Simulation summary

formula, case, method, remark, ground-state q_Bader(W) [e], "Bader charge on W in the core-hole state, including the charge of the hole [e]"
clean W(110) surface, "surface W atom (bonded to 10 W, and to C of the adsorbate; level with the adsorbate-free surface's top heavy atom) beside reacted SiMe3(NHSiMe3) (split into C5H16NSi2 (on W) and CH3 (on W)), θ = 0.88 nm⁻²", r2SCAN on r2SCAN+rVV10 geometries, other products may be lower, 0.20, -0.39